Computed values

At the r2SCAN with spin–orbit coupling level, LaCuON in P4/nmm shows a magnetocrystalline anisotropy K of 0.99 MJ/m³, a magnetocrystalline energy of 0.36 meV per magnetic atom, a magnetocrystalline anisotropy field μ₀H_A of 12 T, a κ (magnetic hardness) of 5.51 and an upper limit of the energy product of 8 kJ/m³.
At the r2SCAN with spin–orbit coupling level, TiCo6Ga5 in Cmmm shows a magnetocrystalline anisotropy K of 0.039 MJ/m³ and a magnetocrystalline energy of 0.0059 meV per magnetic atom.
According to r2SCAN with spin–orbit coupling, CrCo2Zn in P4/mmm has a magnetocrystalline anisotropy K of 0.21 MJ/m³ and a magnetocrystalline energy of 0.021 meV per magnetic atom.
At the r2SCAN with spin–orbit coupling level, MnFeIrSi in F-43m shows a magnetocrystalline anisotropy K of -5.27 MJ/m³ and a magnetocrystalline energy of -0.81 meV per magnetic atom.
At the r2SCAN with spin–orbit coupling level, CrCo5P in P4/mmm shows a magnetocrystalline anisotropy K of -0.23 MJ/m³ and a magnetocrystalline energy of -0.019 meV per magnetic atom.
According to r2SCAN with spin–orbit coupling, V2Co9Ga in P4/mmm has a magnetocrystalline anisotropy K of -0.54 MJ/m³ and a magnetocrystalline energy of -0.041 meV per magnetic atom.
At the r2SCAN with spin–orbit coupling level, FeAu4 in I4/m shows a magnetocrystalline anisotropy K of 0.87 MJ/m³ and a magnetocrystalline energy of 0.45 meV per magnetic atom.
According to r2SCAN with spin–orbit coupling, Fe2Pd6Al in Fmmm has a magnetocrystalline anisotropy K of 0.24 MJ/m³, a magnetocrystalline energy of 0.096 meV per magnetic atom, a magnetocrystalline anisotropy field μ₀H_A of 0.85 T, a κ (magnetic hardness) of 0.78 and an upper limit of the energy product of 98 kJ/m³.
At the r2SCAN with spin–orbit coupling level, NiPd5 in P-62m shows a magnetocrystalline anisotropy K of -0.99 MJ/m³ and a magnetocrystalline energy of -0.54 meV per magnetic atom.
At the r2SCAN with spin–orbit coupling level, MoFe14Si in Cmmm shows a magnetocrystalline anisotropy K of 0.070 MJ/m³, a magnetocrystalline energy of 0.0060 meV per magnetic atom, a magnetocrystalline anisotropy field μ₀H_A of 0.084 T, a κ (magnetic hardness) of 0.14 and an upper limit of the energy product of 135 kJ/m³.
At the r2SCAN with spin–orbit coupling level, Y2MnTe4 in Fd-3m shows a magnetocrystalline anisotropy K of 0.0042 MJ/m³ and a magnetocrystalline energy of 0.0062 meV per magnetic atom.
At the r2SCAN with spin–orbit coupling level, Fe3InSnS2 in R-3m shows a magnetocrystalline anisotropy K of 0.035 MJ/m³, a magnetocrystalline energy of 0.0086 meV per magnetic atom, a magnetocrystalline anisotropy field μ₀H_A of 0.13 T, a κ (magnetic hardness) of 0.30 and an upper limit of the energy product of 57 kJ/m³.
At the r2SCAN with spin–orbit coupling level, PtRuO4 in I41md shows a magnetocrystalline anisotropy K of 2.84 MJ/m³ and a magnetocrystalline energy of 1.1 meV per magnetic atom.
At the r2SCAN with spin–orbit coupling level, IrPd2Pt6 in C2/m shows a magnetocrystalline anisotropy K of 1.36 MJ/m³, a magnetocrystalline energy of 1.1 meV per magnetic atom and a spin contribution to the magnetization of 0.11 T.
At the r2SCAN with spin–orbit coupling level, MnAgZn6 in P4/mmm shows a magnetocrystalline anisotropy K of 0.037 MJ/m³, a magnetocrystalline energy of 0.027 meV per magnetic atom, a magnetocrystalline anisotropy field μ₀H_A of 0.27 T, a κ (magnetic hardness) of 0.62 and an upper limit of the energy product of 24 kJ/m³.
At the r2SCAN with spin–orbit coupling level, Ti5FeZn4 in P4/mmm shows a magnetocrystalline anisotropy K of -0.084 MJ/m³ and a magnetocrystalline energy of -0.079 meV per magnetic atom.
According to r2SCAN with spin–orbit coupling, Fr2LiCrCl6 in P-3m1 has a magnetocrystalline anisotropy K of 0.0032 MJ/m³ and a magnetocrystalline energy of 0.0054 meV per magnetic atom.
According to r2SCAN with spin–orbit coupling, Cr2Co9Ni in P4/mmm has a magnetocrystalline anisotropy K of -0.23 MJ/m³ and a magnetocrystalline energy of -0.016 meV per magnetic atom.
At the r2SCAN with spin–orbit coupling level, Sr2Fe2O5 in Pbam shows a magnetocrystalline anisotropy K of 0.041 MJ/m³ and a magnetocrystalline energy of 0.015 meV per magnetic atom.
According to r2SCAN with spin–orbit coupling, Ta2Fe6B in I4/mmm has a magnetocrystalline anisotropy K of -0.91 MJ/m³ and a magnetocrystalline energy of -0.10 meV per magnetic atom.
According to r2SCAN with spin–orbit coupling, Y6VBi2 in P-62m has a magnetocrystalline anisotropy K of -0.13 MJ/m³ and a magnetocrystalline energy of -0.22 meV per magnetic atom.
According to r2SCAN with spin–orbit coupling, Mn3C2 in R-3c has a magnetocrystalline anisotropy K of 0.21 MJ/m³, a magnetocrystalline energy of 0.021 meV per magnetic atom, a magnetocrystalline anisotropy field μ₀H_A of 0.32 T, a κ (magnetic hardness) of 0.31 and an upper limit of the energy product of 337 kJ/m³.
According to r2SCAN with spin–orbit coupling, YMn2BC in Cm has a magnetocrystalline anisotropy K of 0.069 MJ/m³ and a magnetocrystalline energy of 0.013 meV per magnetic atom.
At the r2SCAN with spin–orbit coupling level, CoPd9Au2 in P4/mmm shows a magnetocrystalline anisotropy K of 0.75 MJ/m³, a magnetocrystalline energy of 0.86 meV per magnetic atom, a magnetocrystalline anisotropy field μ₀H_A of 7.1 T, a κ (magnetic hardness) of 3.63 and an upper limit of the energy product of 14 kJ/m³.